Simulation summary

Within GLLB-SC, Sn2SiGeO8 [Immm] (biaxial ε_∥ = -2.25%, (001) plane) is found to have an electron effective mass m* of 0.31 m0.
ZrGe3O8 [C222] (biaxial ε_∥ = -1%, (100) plane) was studied in GGA-PBE, where its electron effective mass m* equals 0.36 m0.
InGaAl2N4 [P-6m2] (at 6 GPa) was studied in LDA, where its electron effective mass m* equals 0.19 m0.
PbGe2SiO8 [P3m1] was studied in AM05, where its electron effective mass m* equals 0.38 m0.
La3ScO6 [P3m1] was studied in GGA-PBEsol, where its electron effective mass m* equals 1.42 m0.
Within GGA-PBEsol, Sr3ZrSn2O9 [Cmmm] (biaxial ε_∥ = +2%, (010) plane) is found to have an electron effective mass m* of 0.30 m0.
Within GGA-PBE, YScAlN3 [C2/m] (+1.2% axial strain in the [001] direction) is found to have an electron effective mass m* of 0.29 m0.
Within GGA-PBE, zinc-blende HfC (+1.5% axial strain in the [001] direction) (remark: doubtful: the gap is so narrow that the bands may be inverted) is found to have an electron effective mass m* of 0.45 m0.